MgP2O6 (C2/c) (no spin) was studied in r2SCAN meta-GGA, where its density equals 2.98 g/cm3 and its E_coh equals 5.43 eV atom⁻¹. As measured, MgP2O6 (amorphous) has a density of 2.43 g/cm³ (melt-quenched glass).
SmPt3Ge (P4/nmm) was studied in r2SCAN meta-GGA, where its density equals 14.43 g/cm3 and its DOS at E_F equals 0.424 per eV per atom.
MgHg4SeS4 (I-4) was studied in r2SCAN meta-GGA, where its density equals 6.62 g/cm3, its signed distance to the hull of all other phases (positive above) equals 35 meV/atom and its E_coh equals 2.29 eV atom⁻¹.
Within r2SCAN+rVV10, MgAl2Se4 (R-3m) is found to have a density of 3.90 g/cm3, a signed distance to the hull of all other phases (positive above) of 23 meV/atom and an E_coh of 4.00 eV atom⁻¹.
Within r2SCAN meta-GGA, BaAl2HfO6 (P-1) is found to have a density of 5.52 g/cm3, a signed distance to the hull of all other phases (positive above) of 35 meV/atom and an E_coh of 6.72 eV atom⁻¹.
Within r2SCAN+rVV10, CsZr18Si18Te18 (I4/mmm) is found to have a density of 5.03 g/cm3, a signed distance to the hull of all other phases (positive above) of 32 meV/atom, an E_coh of 5.27 eV atom⁻¹ and a DOS at E_F of 0.27 per eV per atom.
Within r2SCAN meta-GGA, Sr2YSc2O6 (I4/mmm) is found to have a density of 4.72 g/cm3, a signed distance to the hull of all other phases (positive above) of 107 meV/atom, an E_coh of 6.35 eV atom⁻¹ and a DOS at E_F of 0.13 per eV per atom.
Within r2SCAN+rVV10, zinc metaarsenite (ZnAs2O4) (P4/mnc) is found to have a density of 4.31 g/cm3, a signed distance to the hull of all other phases (positive above) of 104 meV/atom and an E_coh of 4.05 eV atom⁻¹. Experiment gives ZnAs2O4 (leiteite, P21/c) a density of 4.62 g/cm³ (single crystal).
BaLa3Cu20Au4 (Pm) was studied in DFT (PBEsol), where its density equals 10.10 g/cm3, its signed distance to the hull of all other phases (positive above) equals 42 meV/atom and its DOS at E_F equals 0.46 per eV per atom.
HoNb4Se8 (P6_3/mmc) was studied in r2SCAN+rVV10, where its density equals 6.56 g/cm3, its signed distance to the hull of all other phases (positive above) equals -6 meV/atom and its DOS at E_F equals 0.31 per eV per atom.
Ca3Ga (Pm-3m) was studied in r2SCAN meta-GGA, where its density equals 2.58 g/cm3, its signed distance to the hull of all other phases (positive above) equals 174 meV/atom, its E_coh equals 2.43 eV atom⁻¹ and its DOS at E_F equals 0.90 per eV per atom.
Within r2SCAN meta-GGA, Cu3S4 (P6_3/m) is found to have a density of 3.60 g/cm3, a signed distance to the hull of all other phases (positive above) of 288 meV/atom, an E_coh of 3.32 eV atom⁻¹ and a DOS at E_F of 1.08 per eV per atom.
Within r2SCAN meta-GGA, Zr2W3Si (P6_3/mmc) is found to have a density of 11.94 g/cm3, a signed distance to the hull of all other phases (positive above) of 127 meV/atom, an E_coh of 6.95 eV atom⁻¹ and a DOS at E_F of 0.76 per eV per atom.
Within r2SCAN+rVV10, Nb12Sb7Te21 (R3m) is found to have a density of 8.04 g/cm3, a signed distance to the hull of all other phases (positive above) of 11 meV/atom, an E_coh of 4.32 eV atom⁻¹ and a DOS at E_F of 0.16 per eV per atom.
Within r2SCAN meta-GGA, Be2B2PN5 (C2) is found to have a density of 3.36 g/cm3, a signed distance to the hull of all other phases (positive above) of 115 meV/atom and an E_coh of 5.85 eV atom⁻¹.
KLa2Ti6Bi10 (Fmmm) was studied in r2SCAN+rVV10, where its density equals 8.64 g/cm3, its signed distance to the hull of all other phases (positive above) equals 8 meV/atom, its E_coh equals 3.92 eV atom⁻¹ and its DOS at E_F equals 0.64 per eV per atom.
Within rev-vdW-DF2, boron monosulfide (BS) (P-3c1) is found to have a density of 2.51 g/cm3 and a signed distance to the hull of all other phases (positive above) of 9 meV/atom.
U2Pt2Sn (P4_2/mnm) was studied in r2SCAN meta-GGA, where its density equals 14.51 g/cm3, its signed distance to the hull of all other phases (positive above) equals -31 meV/atom, its E_coh equals 5.94 eV atom⁻¹ and its DOS at E_F equals 0.77 per eV per atom.
Within r2SCAN+D4, antimony telluride (Sb2Te3) (P-3c1) is found to have a density of 6.03 g/cm3 and a signed distance to the hull of all other phases (positive above) of 12 meV/atom. When Sb2Te3 (R-3m) is measured, the density is 6.5 g/cm³ (300 K).
Sr3Cu2Mo4O16 (P-1) was studied in r2SCAN+U, where its density equals 4.85 g/cm3 and its signed distance to the hull of all other phases (positive above) equals 37 meV/atom.
KLaNb4O12 (Amm2) was studied in r2SCAN meta-GGA, where its density equals 4.96 g/cm3, its signed distance to the hull of all other phases (positive above) equals 33 meV/atom and its E_coh equals 6.61 eV atom⁻¹.
Within r2SCAN meta-GGA, BeGeSi5N8 (Pm) is found to have a density of 3.71 g/cm3 and an E_coh of 5.61 eV atom⁻¹.
Within r2SCAN meta-GGA, CsHf4O7N (C2/c) is found to have a density of 7.02 g/cm3, a signed distance to the hull of all other phases (positive above) of 40 meV/atom and an E_coh of 7.16 eV atom⁻¹.
Be2GeSi5As4 (Cm) was studied in r2SCAN meta-GGA, where its density equals 3.75 g/cm3, its signed distance to the hull of all other phases (positive above) equals 25 meV/atom and its E_coh equals 4.03 eV atom⁻¹.
Th2CdZnAs2N2 (P4/nmm) was studied in r2SCAN+rVV10, where its density equals 8.77 g/cm3, its signed distance to the hull of all other phases (positive above) equals 4 meV/atom and its E_coh equals 5.23 eV atom⁻¹.
Within r2SCAN meta-GGA, Li4CaMg4 (I4/mmm) is found to have a density of 1.31 g/cm3, an E_coh of 1.72 eV atom⁻¹ and a DOS at E_F of 0.437 per eV per atom.
Ba2MgF6 (I4/mmm) was studied in r2SCAN meta-GGA, where its density equals 5.15 g/cm3, its signed distance to the hull of all other phases (positive above) equals 6 meV/atom and its E_coh equals 5.30 eV atom⁻¹.
Within r2SCAN meta-GGA, Ni3Pt8Zn (P-3m1) is found to have a density of 17.51 g/cm3, an E_coh of 5.28 eV atom⁻¹ and a DOS at E_F of 0.506 per eV per atom.
Within r2SCAN+rVV10, ordered In0.5Ga0.5N (I-42d) is found to have a density of 6.67 g/cm3, a signed distance to the hull of all other phases (positive above) of 31 meV/atom and an E_coh of 4.22 eV atom⁻¹.
Within r2SCAN meta-GGA, Cs4NaSnWO3F9 (P3m1) is found to have a density of 5.01 g/cm3, a signed distance to the hull of all other phases (positive above) of 1 meV/atom and an E_coh of 4.53 eV atom⁻¹.
Within r2SCAN+U, vanadium pentoxide (V2O5) (I-4) is found to have a density of 3.71 g/cm3 and a signed distance to the hull of all other phases (positive above) of 64 meV/atom. In experiments on V2O5 (orthorhombic, Pmmn), the density is 3.35 g/cm³ (theoretical density).
Sc3Hg2C2 (R-3m) (no spin) was studied in r2SCAN meta-GGA, where its density equals 7.54 g/cm3, its E_coh equals 4.60 eV atom⁻¹ and its DOS at E_F equals 0.286 per eV per atom.